[HSE06] Mg3Sb2As2O6F6 (Fmm2): calculated Eg^dir = 4.79 eV
[HSE06] CrCoMgO4 (#91): calculated Eg^dir = 1.81 eV
[r2SCANh] K15N16O16ClF32 (#1): calculated Eg^dir = 3.53 eV, mass per unit volume = 2.23 g cm⁻³, formation energy ΔEcp relative to the most competing phases = 13 meV per atom
[HSE06] stannite Cu2HgSiTe4 (I-42m): calculated Eg^dir = 0.88 eV, calculated electronic band gap Eg with SOC included = 0.62 eV